Calculated properties

crystal	space group	system	functional	remark	result
hydroxylated monoclinic ZrO$_2$(-111) surface (4.5 bridging OH/nm²)	-	C atom (bonded to H, N and 2 C; C-N 1.48 Å, C-C 1.53 to 1.54 Å) of intact adsorbed SiH3(NiPr2), areal coverage of 0.75 per square nanometer	PBEsol ΔSCF on r²SCAN+rVV10 geometries	its lab check passed, but had no case like this; a bond of the surface opens	core-level C 1s binding energy (from the vacuum level of the adsorbate-free surface, calibrated to one measured line) 289.98 eV
the reaction NH3* + F* → NH2* + HF* on Al/Cu-terminated η2-CuAl(001) (axes b < c < a)	-	-	optB88-vdW//rev-vdW-DF2	not checked against measurements	reaction energy (each species adsorbed separately) 1.40 eV
Pd in place of one Al atom 5.5 Å below the Al-terminated γ-TiAl(110) surface	-	indices of the four-atom cell	BEEF-vdW on rescaled rev-vdW-DF2 geometries	the same calculation in rev-vdW-DF2 missed its lab check on pure metals	substitution energy (Pd taken from solid Pd, Al returned to solid Al) -0.20 eV
diamond cubic Si	Fd-3m	Sn on Si's site next to interstitial N, net spin 0 μB at charge +1 and 1 μB at charge 0	DFT-HSE06	such energies were too low in their lab check	vertical emission energy if radiative (electron capture at charge +1) 0.40 eV; vertical photoionization energy (electron release from charge 0) 0.63 eV; vertical emission energy if radiative (hole capture at charge 0) 0.51 eV; vertical photoionization energy (hole release from charge +1) 0.74 eV
amorphous Ga-Zn oxide (Ga:Zn = 1:2)	-	O atom (bonded to 1 Ga and 2 Zn; 3.81 Å from the defect) at interstitial H (charge -1; as H on metal; nearest metals Zn at 1.6 Å, Zn at 1.7 Å, Ga at 2.5 Å, Zn at 2.9 Å and Zn at 2.9 Å)	DFT-r2SCAN	not checked against measurements; a learned potential made the glass; usually not the lowest form at this charge; includes a lasting rearrangement of the glass; without the cell's charged background, about 0.2 eV higher per unit of positive charge; with the core hole its sign may differ	initial-state O 1s binding-energy shift (relative to its element's mean in the defect-free film) 0.04 eV; initial-state O 1s binding-energy shift (relative to the same atom without the defect) -0.17 eV
C	Fd-3m	Be on C's site next to a vacancy of C, charge -3, spin 1/2, about Cs symmetry, nucleus: C with 3 C at 1.51 to 1.53 Å and 1 Be at 1.78 Å, 2.96 Å from the atom with the most spin, mean of 2 alike	r²SCAN on HSE06 geometries	in a test radical the isotropic part was over 25% off the all-electron value	isotropic ¹³C hyperfine coupling a 44.7 MHz; axial ¹³C hyperfine coupling b (A∥ = a + 2b) 7.86 MHz
reactant complex of the gas-phase insertion Ti(N(CH3)2)2Cl2 + SiCl2 → Ti(N(CH3)2)2(SiCl3)Cl	-	total electron spin 0	PW6B95-D3(BJ)//ωB97X-D3(BJ)	not checked against measurements	enthalpy at 298 K relative to the separated reactants -58.0 kJ/mol
HfO$_2$	Pca2$_1$	scandium-silicon pair ($\mathrm{Sc_{Hf}}$–$\mathrm{Si_{Hf}}$), charge -2, spin 1/2, about C1 symmetry, nucleus: O with 3 Hf at 2.07 to 2.18 Å, 2.58 Å from the atom with the most spin	DD-PBE0 on HSE06 geometries	the electron may be partly the host's own	isotropic ¹⁷O hyperfine coupling a -23.9 MHz; axial ¹⁷O hyperfine coupling b (A∥ = a + 2b) -3.44 MHz; quadrupole coupling eQVzz/h of ¹⁷O 1.59 MHz; net spin on the atom (in its Voronoi cell) 0.034 electrons
zinc-blende InP	F-43m	Pd on In's site, net spin 3 μB at charge 0 and 2 μB at charge -1	HISS + one-dimensional multiphonon theory with HSE06 coupling	the spin is unsure; other routes probably dominate; such values missed their lab check badly, and real capture can be far faster	direct multiphonon capture cross-section at 300 K (hole capture at charge -1) 2.8e-20 cm²
gas-phase abstraction Rh(EtCp)(cod) + OH → Rh(cyclo[C(CH2CH2)CHCHCHCH])(cod) + H2O	-	cod: 1,5-cyclooctadiene	r²SCAN-D4//ωB97X-D3(BJ)	the same calculation in ωB97M-V missed its lab check on transition metals' reaction enthalpies	reaction enthalpy at 298 K -75.8 kJ/mol
amorphous Al2O3 with 7.2 OH per nm²	-	surface O atom (bonded to H and Al, and to Zr of the adsorbate; 0.2 Å above the adsorbate-free surface's top heavy atom) beside reacted Zr(NMe2)4 (turned into C8H25N4Zr (with H from the slab, on O)), coverage 0.45 per nm²	r²SCAN ΔSCF on r²SCAN+rVV10 geometries	its lab check passed, but had no case like this; one small patch, and a learned potential made the glass; the surface is metastable, as it has a lower form; other products may be lower	core-level O 1s binding energy (from the vacuum level of the adsorbate-free surface, calibrated to one measured line) 537.09 eV; core-level O 1s binding-energy shift (relative to the substrate's own line) 1.06 eV; initial-state part of the O 1s shift (relative to the substrate's own line) 0.44 eV; final-state (screening) part of the O 1s shift (relative to the substrate's own line) 0.62 eV
transition state of the gas-phase reaction MoH2Cp2 + cyclo[CH2SiH2CH2SiH2] → MoH(CH2SiH2CH2SiH3)Cp2	-	singlet path; second reactant: a molecular model of a carbosilane ring of two Si; surface modeled: a low-k organosilicate	ωB97X-D3(BJ)	-	Mo-H distance (breaking bond) 2.05 Å; Mo-H Mayer bond order (breaking bond) 0.25; Si-C distance (breaking bond) 2.90 Å; Si-C Mayer bond order (breaking bond) 0.16; Mo-C distance (forming bond) 3.24 Å; Mo-C Mayer bond order (forming bond) 0.22